the process that consumes RuO₄(g) and 4 H₂(g) and evolves 4 H₂O(g) per atom of solid ruthenium deposited was studied in rev-vdW-DF2 (remark: this method missed its lab check, putting depositions too far uphill), where its electronic reaction energy equals -6.41 eV, its reaction free energy with each gas at 1 bar (200 °C) equals -5.45 eV, its reaction free energy with each gas at 1 bar (300 °C) equals -5.40 eV and its reaction free energy with each gas at 1 bar (400 °C) equals -5.34 eV.